DFT results

Crystal & Symmetry & System & Theory & Remark & Result & lab value \\
\hline
TiSi3C4 & P3m1 & - & PBEsol & - & formation energy -0.17 eV per atom & - \\
1T-HfS2 & P-3m1 & sheet, 4 layers & PBE+rVV10L & - & ionization potential 6.37 eV & - \\
YInTeSe(11$\bar{2}$0) surface & R3m & 8.4 Å film & LDA & - & electron affinity 3.42 eV & - \\
ordered Zr$_{0.5}$Ti$_{0.5}$Si$_{2}$(110) surface & F222 & 6.4 Å film & PBE & - & surface energy 1.96 J/m² & - \\
MnCoNi$_{2}$(110) surface & F$\bar{4}$3m & 4.0 Å film & PBEsol & - & mean distance to the nearest neighbour 2.354 Å; distance between the film's outermost nuclei 2.482 Å; shortest distance between two atoms 2.344 Å & - \\
CuAl$_{2}$SiN$_{4}$ & P$\bar{6}$m2 & - & PBEsol & - & lowest optical phonon at the zone centre (negative if imaginary) 121.2 cm⁻¹ & - \\
Ag & Fm-3m & (001) surface, 6.1 Å film & r²SCAN & - & surface energy 1.03 J/m² & Ag (Fm-3m): mean surface energy = 1.14 J/m² (crystal-vapor) \\
TaW$_{3}$Si$_{8}$ & P4/mmm & neutral C in an interstitial position (C$_\text{i}$), 24-atom cell & r²SCAN & - & density of states within about 0.4 eV of the Fermi level 0.238 states/eV per atom & - \\
InGa$_{2}$Al$_{3}$AsP$_{5}$ & Cm & - & PBEsol & - & hole mass (harmonic mean over directions) 0.293 m_e; shear modulus (Hill average) 42.58 GPa; Young's modulus (Hill average) 108.4 GPa; highest zone-centre vibration of the computed cell 422.6 cm⁻¹; energy of mixing from InGa2Al3As6 and InGa2Al3P6 in the Cm structure 5.612 meV/atom & - \\
K2MgH2F2 & I4/mmm & (001) surface, 6.6 Å film & PBE+D3(BJ) & - & surface energy 0.28 J/m² & - \\
MoIrCuAl$_{6}$(100) surface & I4mm & 6.0 Å film & r²SCAN & - & surface energy 1.48 J/m² & - \\
Ge3Si & P63mc & (10-10) surface, 13.9 Å film, hydrogen-capped & LDA & - & ionization potential 4.47 eV & - \\
ordered In$_{0.5}$Ga$_{0.5}$N & Cm & substitutional Ge on the Ga site (GeGa) (site 2 of 3), 1 in 9 & r²SCAN & - & substitution energy 1.49 eV & - \\
Cd$_{6}$TeS$_{3}$Se$_{2}$ & Cm & - & PBE & - & shear modulus (Hill average) 15.27 GPa; Young's modulus (Hill average) 41.26 GPa; highest zone-centre vibration of the computed cell 263.0 cm⁻¹; energy of mixing from Cd3S2Se and Cd3Te2Se in the Cm structure 10.62 meV/atom; Poisson's ratio (Hill average) 0.351; longitudinal speed of sound in a polycrystal 3.623 km/s & - \\
MoSSe & P3m1 & 2D sheet, 3 layers & r²SCAN+D3(BJ) & - & cleavage energy 0.49 J/m² & - \\
ordered TiSi$_{0.75}$Ge$_{0.25}$ & P2/m & neutral vacancy on the Si sublattice (VSi) (site 2 of 3), 32-atom cell, from the pure elements & PBEsol & - & formation energy 2.36 eV & - \\
TiGe(0001) surface & P6$_{3}$/mmc & 10.1 Å film & LDA & - & work function 4.66 eV & - \\
corundum-type Ga$_{2}$O$_{3}$(0001) surface & - & 4.5 Å film & PBE & - & ionization potential 6.17 eV & - \\
W6Mo & C2/m & - & PBEsol & - & formation energy 0.00 eV per atom & - \\
B3 AlP & - & neutral vacancy on the Al sublattice (VAl), 54-atom cell, P-rich & PET-OMat-S (machine-learned potential) & - & formation energy 3.86 eV & - \\
anti-CdI2-type Ag$_{2}$F(11$\bar{2}$0) surface & - & 6.1 Å film & PBE & - & work function 4.71 eV & - \\
ordered PtS$_{0.75}$Se$_{1.25}$ & P3m1 & substitutional Fe on the Pt site (FePt) (site 4 of 4), 1 in 12 & rev-vdW-DF2 & - & lattice constant a 3.691 Å; lattice constant c 19.59 Å; mean distance from the doped site to its 6 nearest neighbours 2.400 Å; change in volume per atom -2.167 % & - \\
6H-SiC & P6$_{3}$mc & neutral vacancy on the C sublattice (VC) (site 1 of 3), 48-atom cell, Si-rich & WC & doubtful: it includes the strain energy of another functional's geometry & formation energy 3.44 eV & - \\
LiB$_{4}$Ge & Pmmm & neutral vacancy on the B sublattice (VB) (site 1 of 2), 24-atom cell, from the pure elements & AM05 & doubtful: it includes the strain energy of another functional's geometry & formation energy 1.19 eV & - \\